Task: estimate the PET-OMat-S (machine-learned potential) result for the (010) face of monoclinic Ba3In4Ge2 (C2/m) (7.1 Å film).
Answer: surface energy 0.5 J/m2

Task: estimate the DFT (PBEsol) result for the (010) surface of CaMg5Se6 (C2/m) (17.6 Å film).
Answer: surface energy 0.9 J/m2

Task: estimate the DFT (LDA) result for the (110) surface of Co4Ga3Ge (P4/mmm) (8.0 Å film) (remark: doubtful: it includes the strain energy of another functional's geometry).
Answer: surface energy 1.7 J/m2

Task: estimate the r²SCAN+rVV10 result for the (110) face of orthorhombic La2RhSn4 (Amm2) (4.8 Å film).
Answer: surface energy 1.1 J/m2

Q: What does optB88-vdW give for the (10-10) surface of Ti2NbAl3 (P-3m1) (7.8 Å film) (remark: doubtful: it includes the strain energy of another functional's geometry)?
A: The surface energy is 1.9 J/m2.

Q: What does hybrid DFT (HSE06) give for the (101) face of tetragonal Ta3W4 (I4/mmm) (9.5 Å film) (remark: doubtful: it includes the strain energy of another functional's geometry)?
A: The surface energy is 3.9 J/m2.

Q: What does DFT (r2SCAN) give for the (010) face of orthorhombic WAlO4 (Cmmm) (6.6 Å film)?
A: The surface energy is 0.9 J/m2.

Q: What does hybrid DFT (HSE06) give for the (100) face of tetragonal GdFe2B2 (I4/mmm) (3.6 Å film) (remark: doubtful: it includes the strain energy of another functional's geometry)?
A: The surface energy is 1.4 J/m2.

Q: What does DFT (PBEsol) give for the (11-20) face of hexagonal ThCd2 (P6/mmm) (12.5 Å film)?
A: The surface energy is 1.1 J/m2.

Task: estimate the mBEEF result for the (11-20) face of trigonal SrPtPdO6 (P312) (5.2 Å film) (remark: doubtful: it includes the strain energy of another functional's geometry).
Answer: surface energy 1.2 J/m2

Q: What does DFT (r2SCAN) give for the (100) surface of SrAu2ZnSn (I-4m2) (6.6 Å film)?
A: The surface energy is 0.8 J/m2.

Task: estimate the hybrid DFT (HSE06) result for the (110) face of cubic Ra2CaSeO6 (Fm-3m) (8.8 Å film) (remark: doubtful: it includes the strain energy of another functional's geometry).
Answer: surface energy 1.2 J/m2

Q: What does SevenNet-l3i5 (machine-learned potential) give for the (101) surface of Ca3Mg4 (I4/mmm) (11.1 Å film)?
A: The surface energy is 0.4 J/m2.

Q: What does r²SCAN+SOC give for the (100) face of tetragonal Ta4Rh5 (I4/mmm) (8.4 Å film) (remark: doubtful: it includes the strain energy of another functional's geometry)?
A: The surface energy is 2.8 J/m2.

Q: What does hybrid DFT (HSE06) give for the (110) surface of Nb4N5 (I4/m) (19.3 Å film) (remark: doubtful: it includes the strain energy of another functional's geometry)?
A: The surface energy is 2.3 J/m2.

Q: What does SG4 give for the (110) face of orthorhombic AgCu6 (Immm) (4.2 Å film) (remark: doubtful: it includes the strain energy of another functional's geometry)?
A: The surface energy is 1.5 J/m2.

Q: What does hybrid DFT (HSE06) give for the (100) face of tetragonal MoGeSi (P4/nmm) (13.6 Å film) (remark: doubtful: it includes the strain energy of another functional's geometry)?
A: The surface energy is 2.2 J/m2.

Q: What does PET-OMat-S (machine-learned potential) give for the (110) face of tetragonal CoPtNi2Al4 (P4mm) (4.1 Å film)?
A: The surface energy is 1.6 J/m2.

Q: What does DFT (r2SCAN) give for the (10-10) face of rhombohedral KYTe2 (R-3m) (12.8 Å film)?
A: The surface energy is 1.0 J/m2.

Task: estimate the PBEsol+U result for the (001) face of monoclinic americium diiodide (AmI2) (P2_1/c) (11.4 Å film) (remark: doubtful: it includes the strain energy of another functional's geometry).
Answer: surface energy 0.3 J/m2

Q: What does DFT (LDA) give for the (11-20) surface of BeHfSi (P63/mmc) (7.4 Å film) (remark: doubtful: it includes the strain energy of another functional's geometry)?
A: The surface energy is 2.6 J/m2.

Task: estimate the DFT (r2SCAN) result for the (001) face of orthorhombic SrMg2Ag (Cmcm) (8.4 Å film).
Answer: surface energy 0.8 J/m2

Q: What does DFT (r2SCAN) give for the (11-20) face of rhombohedral YScAsTe (R3m) (10.0 Å film)?
A: The surface energy is 1.0 J/m2.

Task: estimate the SevenNet-0+D3(BJ) (machine-learned potential) result for the (11-20) face of rhombohedral KTbS2 (R-3m) (4.0 Å film).
Answer: surface energy 0.7 J/m2